Calculated properties

r2SCAN+rVV10 predicts that InGaSb2 [I-42d] has a percent change of axes for 1 percent of volume (a) of 0.33 and a percent change of axes for 1 percent of volume (c) of 0.33.
DFT (r2SCAN) gives CrB-type vanadium monoboride a percent change of axes for 1 percent of volume (a) of 0.37, a percent change of axes for 1 percent of volume (b) of 0.32 and a percent change of axes for 1 percent of volume (c) of 0.31.
DFT (r2SCAN) gives Cu₂GdO₄ [C2/c, no. 15] a percent change of axes for 1 percent of volume (a) of 0.42, a percent change of axes for 1 percent of volume (b) of 0.17 and a percent change of axes for 1 percent of volume (c) of 0.38.
DFT (r2SCAN) gives Co₂C (dicobalt carbide) [Pnnm, no. 58] a percent change of axes for 1 percent of volume (a) of 0.30, a percent change of axes for 1 percent of volume (b) of 0.42 and a percent change of axes for 1 percent of volume (c) of 0.28.
r2SCAN+rVV10 gives BaSe₂S [P4̄2₁m, no. 113] a percent change of axes for 1 percent of volume (a) of 0.31 and a percent change of axes for 1 percent of volume (c) of 0.38.
DFT (r2SCAN) gives IrMn₃ [P6₃/mmc, no. 194] a percent change of axes for 1 percent of volume (a) of 0.33 and a percent change of axes for 1 percent of volume (c) of 0.33.
DFT (r2SCAN) predicts that monoclinic MoGd₂O₆ has a percent change of axes for 1 percent of volume (a) of 0.40, a percent change of axes for 1 percent of volume (b) of 0.36 and a percent change of axes for 1 percent of volume (c) of 0.31.
DFT (r2SCAN) predicts that Ga₂PdYb [Cmcm, no. 63] has a percent change of axes for 1 percent of volume (a) of 0.17, a percent change of axes for 1 percent of volume (b) of 0.37 and a percent change of axes for 1 percent of volume (c) of 0.45.
DFT (r2SCAN) predicts that Sn₂MgLa [I4̄2m, no. 121] has a percent change of axes for 1 percent of volume (a) of 0.33 and a percent change of axes for 1 percent of volume (c) of 0.34.
DFT (r2SCAN) predicts that 12R-Ru₃ZrBa₄O₁₂ has a percent change of axes for 1 percent of volume (a) of 0.36 and a percent change of axes for 1 percent of volume (c) of 0.27.
DFT (r2SCAN) predicts that ordered TiGe₀.₅Si₁.₅ [C222₁, no. 20] has a percent change of axes for 1 percent of volume (a) of 0.35, a percent change of axes for 1 percent of volume (b) of 0.41 and a percent change of axes for 1 percent of volume (c) of 0.25.
DFT (r2SCAN) gives HfO2 [Pbca] a percent change of axes for 1 percent of volume (a) of 0.15, a percent change of axes for 1 percent of volume (b) of 0.48 and a percent change of axes for 1 percent of volume (c) of 0.37.